r2SCAN+rVV10 predicts that TaOI₂ (#12) (remark: without LO-TO splitting) has an ω_max(Γ) of 401 cm^-1.
r²SCAN predicts that LiCuS (#129) (remark: without LO-TO splitting) has an ω_max(Γ) of 357 cm^-1.
r2SCAN+rVV10 predicts that BiGaSe₃ (#8) (remark: without LO-TO splitting) has an ω_max(Γ) of 273 cm^-1.
r²SCAN predicts that AgBiS2 (R-3m) (remark: without LO-TO splitting) has an ω_max(Γ) of 253 cm^-1.